{"compound": "Cd2ZnSeSTe", "space_group": "Cm, monoclinic", "method": "MACE-MPA-0 (machine-learned potential)", "volume [A^3/atom]": 28.8}